Simulation summary

| compound | symmetry | functional | volume [Å3/atom] |
|---|---|---|---|
| SrLa2CuO5 | #58 | DFT (r2SCAN) | 15.9 |